* ordered W<sub>0.5</sub>Mo<sub>0.5</sub>N [P6<sub>3</sub>/mmc]: PBEsol volume 9.9 Å³ per atom
* SnS<sub>2</sub>, sheet, two layers, turned 180°, S over S: PBE+D3(BJ) electron affinity 5.33 eV
* ZrSnGeSiO<sub>8</sub> [Pm], 1 + 1 superlattice: r²SCAN (remark: doubtful: it includes the strain energy of another functional's geometry) energy of formation -2.48 eV per atom
* LaLuGeI2, sheet, two layers, parallel, I over I: PBE+D3(BJ) lattice constant a 4.273 Å, mean distance to the nearest neighbour 3.025 Å, height between the outermost atoms 18.49 Å, spacing of the two layers' centres 11.26 Å
* ZrSSe, sheet, two layers, turned 180°, S over Se: HSE06@PBE calculated band gap 1.31 eV
* MgZnSnSiO6 [R3], 2 + 2 superlattice: PBEsol density 5.601 g/cm³, mean distance to the nearest neighbour 1.874 Å, lattice constant a 5.066 Å, lattice constant c 26.61 Å, mean distance from Zn to its 3 nearest neighbours 1.989 Å, mean distance from Mg to its 3 nearest neighbours 2.013 Å
* Al<sub>2</sub>GeI<sub>2</sub>, sheet, two layers, turned 180°, I over I: PBE+D3(BJ) lattice constant a 3.873 Å, mean distance to the nearest neighbour 2.742 Å, height between the outermost atoms 17.06 Å, spacing of the two layers' centres 10.56 Å
* VPO3, sheet, two layers, parallel, O over a deeper O: r2SCAN+rVV10 (remark: doubtful: the cells may be in different spin or electronic states, so their differences needn't come from the stated change) electron affinity 3.81 eV